MgZn4S4Se in No. 160
functional: GGA-PBEsol
effective mass of electrons: 0.16 m₀

(0 1 0) In3GaP4 surface in No. 8, 10.2 Å thick
functional: r²SCAN
E_surf: 0.73 J/m²

SnSb2Te4 in R-3m, sheet, 2 layers
functional: HSEsol
electron affinity: 4.43 eV

(11-20) wurtzite CdSe surface in No. 186, 10.8 Å thick
functional: RPBE
electron affinity: 4.11 eV
measured: CdSe (P63mc): electron affinity 4.95 eV (approximate value)

Nb2As3P in No. 8
functional: GGA-PBEsol
remark: without LO-TO splitting
highest-frequency Γ mode without LO–TO splitting: 348 cm⁻¹

LaYNb2O8 in C2, Ti substituting for Nb (site 2 of 2), 1 in 4
functional: r2SCAN+D3(BJ)
substitution energy E_sub: 1.95 eV

(11-20) SrMn2As2 surface in No. 164, 5.9 Å thick
functional: GGA-PBEsol
remark: not the ground state
work function Φ: 3.24 eV

InGaAlAs3 in No. 44
functional: PBE+D3
computed lowest direct band-gap energy E_dir: 0.484 eV